Simulation summary

At the r²SCAN+rVV10 level, the etch step (*Ge)2GeCl2 + H2O(g) → (*Ge)GeCl2(OH) + *GeH (H2O breaking the Ge-Ge back bond; once the site has reacted with 1 Cl2) on Cl-terminated Ge(100)-(2×1) (one Cl per dimer atom) (computational cell spanning 1.28 nm² in the surface plane) (remark: not checked against measurements; includes the strain of a crowded layer) shows an adsorption energy before reaction (negative if bound) of -0.46 eV and a reaction energy (from the separated reactants to the product) of -0.55 eV.
At the rev-vdW-DF2//r²SCAN+rVV10 level, the reaction O-WCl4* + H2O2 → O-WCl3(OOH)* + HCl (co-reactant's ligand exchange; following O-H* + WCl5 → O-WCl4* + HCl; the grafted W is bonded to one O and one OH of the surface) on alpha-cristobalite SiO2 (101) surface, single silanol coverage 4.9 /nm² (cell cross-section 1.63 nm² parallel to the surface) (remark: not checked against measurements) shows an adsorption energy before reaction (negative if bound) of -1.18 eV, a reaction energy (from the separated reactants to the separated products) of -0.13 eV, a reaction energy (from the separated reactants to the separated products, at the best site found) of -0.32 eV, a reaction energy (from the separated reactants to the adsorbed products, before desorption) of -0.37 eV and a desorption energy of the gaseous product of 0.24 eV.
At the HSE06-D3(BJ)//r²SCAN+rVV10 level, the ligand transfer Cl* + Si(CH3)3(NMe2) → NMe2* + SiCl(CH3)3, which hands NMe2 to a top Hf atom (originally bonded to 4 O and 3 Cl) on Cl-terminated (-111) surface of monoclinic HfO2 with 9.2 Cl atoms per nm² (simulation cell with a 1.31 nm² cross-section parallel to the surface) (remark: not checked against measurements; includes the strain of a crowded layer) shows an adsorption energy before reaction (negative if bound) of -0.62 eV and a reaction energy (from the separated reactants to the separated products, in the surface's lowest form found) of 0.82 eV.